Calculations on Ti₃NbC₃N (#221) with r²SCAN yield an enthalpy of formation of -1.17 eV per atom.
With r2SCAN+U+rVV10, we obtain for Cr₄O₅F₂ (#20) a computed electronic band gap of 3.11 eV.
With r²SCAN, we obtain for AuGa (#62) an incompressibility of 101 GPa.
With r²SCAN, we obtain for WO₃ (#13) a magnetization M of 0.00 Bohr magnetons per atom.
Calculations on LaSiC₆ (#191) (orbitals: C La Si) with r2SCAN+D4 yield a C s contribution to the DOS at the Fermi level of the freestanding layer of 0.00 %, a proportion of carbon p states in the Fermi-level density of states of the isolated monolayer of 42 %, a La s contribution to the DOS at the Fermi level of the freestanding layer of 3 %, a La d contribution to the monolayer DOS at the Fermi level of 23 %, a La f character of the states at E_F in an isolated layer of 11 % and a Si s contribution to the DOS at the Fermi level of the freestanding layer of 4 %.
With HSE, we obtain for Zn₂Ga₂S₅ (#4) a computed electronic band gap of 3.49 eV.
With HSE, we obtain for Ag₈Al₇MoF₃₂ (#2) a computed electronic band gap of 2.72 eV.
Calculations on GeOsS (#19) with r2SCAN+rVV10 yield a crystal density of 10.29 g cm⁻³, an energy relative to competing phases of -31 meV per atom and a cohesive energy per atom of 5.58 eV per atom.
With r²SCAN, we obtain for Fe₄BSb₂ (#140) a volume per atom of 14.4 Å3/atom.
With r²SCAN, we obtain for HfMoO₅ (#15) a crystal density of 5.20 g cm⁻³, an energy relative to competing phases of 92 meV per atom and a cohesive energy per atom of 6.47 eV per atom.
Calculations on Na17Li3H2(CH3)2(CN2)8 (P1) with r2SCAN+rVV10 yield a volume per atom of 11.8 Å3/atom.
Calculations on Sr₁₆BeCr₇W₈O₄₈ (#5) with r2SCAN+U yield a crystal density of 6.91 g cm⁻³ and an energy relative to competing phases of 29 meV per atom.